GaCrO$_3$ [R3c, #161]
functional: PBE
conduction-band effective mass: 1.85 mₑ

TiSiO4 [I41md]
functional: PBE
conduction-band effective mass: 1.98 mₑ

GeSi$_2$N$_4$ [P2$_1$/m, #11], +1% biaxial strain in the (010) plane, other dimensions held
functional: GFN1-xTB (tight binding)
conduction-band effective mass: 0.92 mₑ

Zn$_7$S$_4$Se$_3$ [R3m, #160], +0.8% biaxial strain in the (0001) plane
functional: r2SCAN
conduction-band effective mass: 0.16 mₑ

ScSbSe2Te [R3m], +2.25% uniaxial strain along [1-100], other dimensions held
functional: r2SCAN+rVV10
conduction-band effective mass: 0.63 mₑ

Sr3SiSe [P3m1]
functional: PBEsol
conduction-band effective mass: 0.34 mₑ

Cd$_2$SnSiN$_4$ [Pc, #7], +4.5% shear strain between [010] and [001]
functional: PBE
conduction-band effective mass: 0.13 mₑ

GaAlNP [Pmc2$_1$, #26]
functional: PBE
conduction-band effective mass: 0.21 mₑ